Experimentally, InP (F-43m) has a band gap of 1.3 eV (p-type). According to rVV10, zinc-blende InP (space group F-43m, #216) has a calculated maximum gap around the Fermi energy of 0.530 eV and a calculated energy of the lowest unoccupied state relative to the highest occupied state of 0.530 eV.